r2SCAN+rVV10 predicts that CsNpSiS$_4$ [#2] has a volume of 27.1 Å³/atom.